| Crystal | System | Theory | Remark | Ground-state IAO charge of Si [e] |
|---|---|---|---|---|
| SiO2/4H-SiC(1-100) interface | Si atom (bonded to 3 C at 1.79 to 1.81 Å; 2.0 Å from the defect's centre; 1.5 Å into the 4H-SiC from the interface) at an O vacancy (charge +2; 0.3 Å into the amorphous SiO2 from the interface) in a stack | HSE06 hybrid DFT | one small model of the interface | 1.19 |
| pseudomorphic Si on Si0.75Ge0.25(001) | Si atom (bonded to 4 Si at 2.36 to 2.37 Å; 2.9 Å from the defect's centre; 2.0 Å into the Si from the interface) at interstitial H (charge -1; 1.9 Å into the Si from the interface) in a stack | HSE06 hybrid DFT | one small model of the interface | 0.01 |
| La-doped HfO2/SiO2/Si(001) | Si atom (bonded to 1 F at 1.60 Å, 1 O at 1.64 Å and 2 Si at 2.33 Å; bonded to the added F; 0.6 Å into the Si from the Si/SiO2 interface at the channel's upper face) at a Si dangling bond (backed by two Si and one O) with added F (charge 0; 0.1 Å into the amorphous SiO2 from the Si/SiO2 interface at the channel's upper face) in a stack | HSE06 hybrid DFT | one small model of the interface | 1.14 |
| SiO2 on Si(001) under 1.5% in-plane biaxial tension | Si atom (bonded to 1 H at 1.60 Å and 3 Si at 2.35 to 2.36 Å; bonded to the added H; 8.5 Å into the Si from the other interface) at interstitial H (charge +1; 8.2 Å into the Si from the interface) in a stack | HSE06 hybrid DFT | one small model of the interface | 0.23 |
| Si3N4 on polar-face Al0.25Ga0.75N | Si atom (bonded to 1 H at 1.42 Å and 3 N at 1.75 to 1.78 Å; bonded to the added H; 5.7 Å into the amorphous Si3N4 from the interface at the metal face (0001) of Al0.25Ga0.75N) at interstitial H (charge -1; 5.4 Å into the amorphous Si3N4 from the interface at the N face (000-1) of Al0.25Ga0.75N) in a stack | HSE06 hybrid DFT | one small model of the interface; includes a wider rearrangement of the stack | 1.25 |
| Si(001) with an overlayer of Al2O3 | Si atom (bonded to 2 O at 1.70 to 1.72 Å and 2 Si at 2.34 to 2.36 Å; 4.4 Å from the defect's centre; 0.6 Å into the Si from the interface) at interstitial H (charge +1; 1.5 Å into the amorphous Al2O3 from the interface) in a stack | HSE06 hybrid DFT | one small model of the interface | 0.94 |
| GaN(0001)–Al2SiO5 interface structure | added Si atom (bonded to 3 N at 1.89 to 1.91 Å; 0.7 Å into the GaN from the interface at the Ga face (0001) of GaN) at a Ga dangling bond (backed by three N) with Si in place of the Ga (charge 0; 0.7 Å into the GaN from the interface at the Ga face (0001) of GaN) in a stack | HSE06 hybrid DFT | one small model of the interface | 0.73 |
| a-HfO2/a-InGaZn4O7 stack | added Si atom (bonded to 4 O at 1.61 to 1.70 Å; 2.3 Å into the amorphous InGaZn4O7 from the interface) at Si on Zn's site with added H (charge +3; 3.7 Å into the amorphous InGaZn4O7 from the interface) in a stack | HSE06 hybrid DFT | one small model of the interface; includes a wider rearrangement of the stack | 1.67 |